Computed values

baddeleyite (zirconium oxide), Mn_Zr defect, charge 0, spin 3/2, about C1 symmetry, nucleus: O with 1 Mn at 2.03 Å and 3 Zr at 2.18 to 2.29 Å, 2.03 Å from the atom with the most spin by HSE06 hybrid DFT -> smallest-magnitude principal value of the ¹⁷O hyperfine tensor -0.81 MHz, intermediate-magnitude principal value of the ¹⁷O hyperfine tensor -1.17 MHz, principal component of A(¹⁷O) with the largest absolute value 5.32 MHz, core correction A1c to the ¹⁷O Fermi-contact hyperfine coupling -1.39 MHz
alpha-aluminium oxide in R-3c, #167, Ca_Al–F_O complex, charge +2, spin 1, about C1 symmetry, nucleus: O with 4 Al at 1.88 to 2.15 Å and 1 O at 2.13 Å, with the most spin by HSE06 hybrid DFT -> smallest-magnitude principal value of the ¹⁷O hyperfine tensor 10.6 MHz, intermediate-magnitude principal value of the ¹⁷O hyperfine tensor 10.7 MHz, principal component of A(¹⁷O) with the largest absolute value -109 MHz, core correction A1c to the ¹⁷O Fermi-contact hyperfine coupling 33.5 MHz
monoclinic HfO2 in P21/c, Si on Hf's site next to W on Hf's site, charge +1, spin 1/2, about C1 symmetry, nucleus: O with 1 W at 2.00 Å and 2 Hf at 2.07 to 2.15 Å, 2.0 Å from the atom with the most spin by HSE06 hybrid DFT -> smallest-magnitude principal value of the ¹⁷O hyperfine tensor 6.32 MHz, intermediate-magnitude principal value of the ¹⁷O hyperfine tensor 7.86 MHz, principal component of A(¹⁷O) with the largest absolute value -9.78 MHz, core correction A1c to the ¹⁷O Fermi-contact hyperfine coupling 2.39 MHz
quartz (silicon dioxide) in P3221, #154, Ge_Si–Na_i complex, charge 0, spin 1/2, about C1 symmetry, nucleus: O with 2 Si at 1.61 Å, 3.63 Å from the atom with the most spin by HSE06 hybrid DFT (remark: this charge is never the stable one) -> smallest-magnitude principal value of the ¹⁷O hyperfine tensor -6.18 MHz, intermediate-magnitude principal value of the ¹⁷O hyperfine tensor -6.23 MHz, principal component of A(¹⁷O) with the largest absolute value -8.99 MHz, core correction A1c to the ¹⁷O Fermi-contact hyperfine coupling 0.46 MHz
β-gallia in C2/m, #12, Al_Ga–Ca_Ga complex, charge +1, spin 1, on the Ga site with 6 O at a mean 2.00 Å and the Ga site with 6 O at a mean 2.00 Å, about C1 symmetry, nucleus: O with 2 Ga at 1.90 to 2.07 Å and 1 Ca at 2.31 Å, with the most spin by HSE06 hybrid DFT -> smallest-magnitude principal value of the ¹⁷O hyperfine tensor 35.2 MHz, intermediate-magnitude principal value of the ¹⁷O hyperfine tensor 36.5 MHz, principal component of A(¹⁷O) with the largest absolute value -154 MHz, core correction A1c to the ¹⁷O Fermi-contact hyperfine coupling 53.6 MHz
ordered Hf0.5Zr0.5O2 in Pc, #7, Rh_Hf defect, polar orthorhombic phase, Hf and Zr in alternate (001) planes, charge -2, spin 1/2, about C1 symmetry, nucleus: O with 2 Zr at 2.05 to 2.17 Å and 1 Hf at 2.09 Å, 2.64 Å from the atom with the most spin by HSE06 hybrid DFT -> smallest-magnitude principal value of the ¹⁷O hyperfine tensor -17.0 MHz, intermediate-magnitude principal value of the ¹⁷O hyperfine tensor -17.1 MHz, principal component of A(¹⁷O) with the largest absolute value -29.9 MHz, core correction A1c to the ¹⁷O Fermi-contact hyperfine coupling 2.96 MHz
bixbyite indium sesquioxide in Ia-3, #206, Ir_In defect, charge +3, spin 3/2, on the In site with 6 O at a mean 2.18 Å, about S6 symmetry, nucleus: O with 4 In at 2.09 to 2.29 Å, 4.02 Å from the atom with the most spin, mean of 6 alike by HSE06 hybrid DFT -> smallest-magnitude principal value of the ¹⁷O hyperfine tensor -0.30 MHz, intermediate-magnitude principal value of the ¹⁷O hyperfine tensor -2.15 MHz, principal component of A(¹⁷O) with the largest absolute value -4.91 MHz, core correction A1c to the ¹⁷O Fermi-contact hyperfine coupling 1.83 MHz
cubic Y2O3 in Ia-3, Ca on Y's site next to Zr on Y's site, charge +1, spin 1/2, on the Y site with 6 O at a mean 2.28 Å and the Y site with 6 O at a mean 2.28 Å, about C1 symmetry, nucleus: O with 4 Y at 2.25 to 2.34 Å, 2.85 Å from the atom with the most spin by HSE06 hybrid DFT -> smallest-magnitude principal value of the ¹⁷O hyperfine tensor 3.03 MHz, intermediate-magnitude principal value of the ¹⁷O hyperfine tensor 3.12 MHz, principal component of A(¹⁷O) with the largest absolute value -27.1 MHz, core correction A1c to the ¹⁷O Fermi-contact hyperfine coupling 8.55 MHz
rutile germanium oxide, Fe_Ge defect, charge 0, spin 1, about D2h symmetry, nucleus: O with 3 Ge at 1.87 to 1.91 Å, 3.35 Å from the atom with the most spin, mean of 4 alike by HSE06 hybrid DFT -> smallest-magnitude principal value of the ¹⁷O hyperfine tensor 0.25 MHz, intermediate-magnitude principal value of the ¹⁷O hyperfine tensor 0.34 MHz, principal component of A(¹⁷O) with the largest absolute value -0.52 MHz, core correction A1c to the ¹⁷O Fermi-contact hyperfine coupling 0.03 MHz